First-principles data

[HSE06] 4H-SiC in P6₃mc, hexagonal, interstitial Co atom, 4H polytype, charge 0, spin 1/2, about Cs symmetry, nucleus: C with 4 Si at 1.88 to 1.89 Å, 4.76 Å from the atom with the most spin, mean of 2 alike (remark: this charge is never the stable one): smallest-magnitude principal value of the ¹³C hyperfine tensor = 3.61 MHz, intermediate-magnitude principal value of the ¹³C hyperfine tensor = 3.74 MHz, largest-magnitude principal value of the ¹³C hyperfine tensor = 6.55 MHz, core-polarization contribution to the ¹³C isotropic hyperfine coupling constant = -0.86 MHz